At the r²SCANh level, CsRbS4Sn2Sr (Cm, no. 8) (remark: doubtful: it includes the strain energy of another functional's geometry) shows an enthalpy of mixing ΔH_mix from the C2/m end members Cs2SrSn2S4 and Rb2SrSn2S4 of 2.122 meV/atom.